Computed values

When Ar_i in platinum (Pt) [Fm-3m, no. 225] (Ar takes a site of Pt and pushes that atom out, under 1 bar of Ar, if no compound forms) is calculated with DFT-r2SCAN (remark: not checked against measurements; run without spin, though r2SCAN would give the crystal moments; the small cell strains the interstitial, raising its energy), the log₁₀ ceq (dissolved Ar atoms per host atom, T = 100 °C) is -148.2, the log₁₀ ceq (dissolved Ar atoms per host atom, T = 400 °C) is -84.8 and the log₁₀ ceq (dissolved Ar atoms per host atom, T = 800 °C) is -55.3.